We ran DFT-PBE on monoclinic Fe6ZnSi [P2/m, monoclinic] (uniaxially strained by -1.6% along [100]) and found that its net magnetic moment is 1.6 μB per atom.
When orthorhombic VMgAs [Fmm2, orthorhombic] is calculated with DFT-PBEsol, the net magnetic moment is 0.3 μB per atom.
When hexagonal SmTe [P63/mmc, hexagonal] (starting from the NiAs-type structure) is calculated with DFT (LDA), the net magnetic moment is 3.0 μB per atom.
We ran DFT-PBEsol on Cu3Au-type Ni3Mn and found that its net magnetic moment is 1.2 μB per atom. In the lab, it shows a saturation moment per atom of 1.02 μB (atomically ordered).